SrTiO$_{3}$ perovskite (2 N_O + 1 O vacancy per 4 f.u.), lowest arrangement found, stress-free, space group P1, pseudocubic axes a ≤ b ≤ c by DFT (LDA) (remark: the same calculation in PBEsol on the r2SCAN+rVV10 structure missed its lab check) → optical permittivity along a 6.06, optical permittivity along b 6.53, optical permittivity along c 6.28